SiHCl(CH3)2 + H2 → SiH2ClCH3 + CH4 (gas-phase protonolysis) by ωB97M-V//ωB97X-D3(BJ) => Eckart tunnelling factor κ at 100 °C for the highest TS 3.7, Eckart tunnelling factor κ at 200 °C for the highest TS 2.1, Eckart tunnelling factor κ at 300 °C for the highest TS 1.6, Eckart tunnelling factor κ at 400 °C for the highest TS 1.4
exchange reaction SiF2(CH2CH3)2(g) + Zn(C2H5)2(g) → SiF(CH2CH3)3(g) + Zn(C2H5)F(g) by ωB97M-V//ωB97X-D3(BJ) => Eckart tunnelling factor κ at 100 °C for the highest TS 1, Eckart tunnelling factor κ at 200 °C for the highest TS 1, Eckart tunnelling factor κ at 300 °C for the highest TS 1, Eckart tunnelling factor κ at 400 °C for the highest TS 1
SiF4 + H2O2 → SiF3OOH + HF (gas-phase protonolysis) by ωB97M-V//ωB97X-D3(BJ) => Eckart tunnelling factor κ at 100 °C for the highest TS 1.5, Eckart tunnelling factor κ at 200 °C for the highest TS 1.3, Eckart tunnelling factor κ at 300 °C for the highest TS 1.2, Eckart tunnelling factor κ at 400 °C for the highest TS 1.1
exchange reaction Mo(CH3)3F3(g) + Al(CH3)3(g) → Mo(CH3)4F2(g) + Al(CH3)2F(g) by ωB97M-V//ωB97X-D3(BJ) => Eckart tunnelling factor κ at 100 °C for the highest TS 1, Eckart tunnelling factor κ at 200 °C for the highest TS 1, Eckart tunnelling factor κ at 300 °C for the highest TS 1, Eckart tunnelling factor κ at 400 °C for the highest TS 1
exchange reaction ZrHCl3(g) + SiH4(g) → ZrH2Cl2(g) + SiH3Cl(g) by ωB97M-V//ωB97X-D3(BJ) => Eckart tunnelling factor κ at 100 °C for the highest TS 1, Eckart tunnelling factor κ at 200 °C for the highest TS 1, Eckart tunnelling factor κ at 300 °C for the highest TS 1, Eckart tunnelling factor κ at 400 °C for the highest TS 1
W(CH3)6 + N2H4 → W(NH2NH)(CH3)5 + CH4 (gas-phase protonolysis) by ωB97M-V//ωB97X-D3(BJ) => Eckart tunnelling factor κ at 100 °C for the highest TS 2.9, Eckart tunnelling factor κ at 200 °C for the highest TS 1.9, Eckart tunnelling factor κ at 300 °C for the highest TS 1.5, Eckart tunnelling factor κ at 400 °C for the highest TS 1.3
the gas-phase ligand exchange Sn(CH3)2Cl2 + Al(CH3)3 → Sn(CH3)3Cl + Al(CH3)2Cl by ωB97M-V//ωB97X-D3(BJ) => Eckart tunnelling factor κ at 100 °C for the highest TS 1, Eckart tunnelling factor κ at 200 °C for the highest TS 1, Eckart tunnelling factor κ at 300 °C for the highest TS 1, Eckart tunnelling factor κ at 400 °C for the highest TS 1
the gas-phase ligand exchange MoF5 + Al(N(CH3)2)3 → Mo(N(CH3)2)F4 + Al(N(CH3)2)2F by ωB97M-V//ωB97X-D3(BJ) => Eckart tunnelling factor κ at 100 °C for the highest TS 1, Eckart tunnelling factor κ at 200 °C for the highest TS 1, Eckart tunnelling factor κ at 300 °C for the highest TS 1, Eckart tunnelling factor κ at 400 °C for the highest TS 1
gas-phase reaction VOCl3 + (CH3)3CNH2 → VO((CH3)3CNH)Cl2 + HCl by ωB97M-V//ωB97X-D3(BJ) => Eckart tunnelling factor κ at 100 °C for the highest TS 2, Eckart tunnelling factor κ at 200 °C for the highest TS 1.5, Eckart tunnelling factor κ at 300 °C for the highest TS 1.3, Eckart tunnelling factor κ at 400 °C for the highest TS 1.2
gas-phase abstraction Ir(acac)(cod) + CH3 → Ir(CH3C(O)CHC(CH2)O)(cod) + CH4, acac: acetylacetonate, cod: 1,5-cyclooctadiene by ωB97M-V//ωB97X-D3(BJ) => Eckart tunnelling factor κ at 100 °C for the highest TS 7.4, Eckart tunnelling factor κ at 200 °C for the highest TS 3.2, Eckart tunnelling factor κ at 300 °C for the highest TS 2.2, Eckart tunnelling factor κ at 400 °C for the highest TS 1.8
In(CH3)2(OH) + H2O → In(CH3)(OH)2 + CH4 (gas-phase protonolysis) by ωB97M-V//ωB97X-D3(BJ) => Eckart tunnelling factor κ at 100 °C for the highest TS 4.8, Eckart tunnelling factor κ at 200 °C for the highest TS 2.4, Eckart tunnelling factor κ at 300 °C for the highest TS 1.8, Eckart tunnelling factor κ at 400 °C for the highest TS 1.5
the gas-phase ligand exchange TaH3Cp2 + Zn(C2H5)2 → TaH2(C2H5)Cp2 + ZnH(C2H5) by ωB97M-V//ωB97X-D3(BJ) => Eckart tunnelling factor κ at 100 °C for the highest TS 1, Eckart tunnelling factor κ at 200 °C for the highest TS 1, Eckart tunnelling factor κ at 300 °C for the highest TS 1, Eckart tunnelling factor κ at 400 °C for the highest TS 1
the gas-phase protolysis SiH3N(CH3)2 + HBr → SiH2BrN(CH3)2 + H2 by ωB97M-V//ωB97X-D3(BJ) => Eckart tunnelling factor κ at 100 °C for the highest TS 1.2, Eckart tunnelling factor κ at 200 °C for the highest TS 1.1, Eckart tunnelling factor κ at 300 °C for the highest TS 1.1, Eckart tunnelling factor κ at 400 °C for the highest TS 1.1
MoF5 + N2H4 → Mo(NH2NH)F4 + HF (gas-phase protonolysis) by ωB97M-V//ωB97X-D3(BJ) => Eckart tunnelling factor κ at 100 °C for the highest TS 1, Eckart tunnelling factor κ at 200 °C for the highest TS 1, Eckart tunnelling factor κ at 300 °C for the highest TS 1, Eckart tunnelling factor κ at 400 °C for the highest TS 1
gas-phase protolysis B(CH3)3 + CH3C(O)OH → B(CH3)2(OC(CH3)(O)) + CH4 by ωB97M-V//ωB97X-D3(BJ) => Eckart tunnelling factor κ at 100 °C for the highest TS 2.7, Eckart tunnelling factor κ at 200 °C for the highest TS 1.8, Eckart tunnelling factor κ at 300 °C for the highest TS 1.5, Eckart tunnelling factor κ at 400 °C for the highest TS 1.3
the gas-phase ligand exchange TiCpCl3 + AlH3 → TiHCl3 + AlH2Cp by ωB97M-V//ωB97X-D3(BJ) => Eckart tunnelling factor κ at 100 °C for the highest TS 1, Eckart tunnelling factor κ at 200 °C for the highest TS 1, Eckart tunnelling factor κ at 300 °C for the highest TS 1, Eckart tunnelling factor κ at 400 °C for the highest TS 1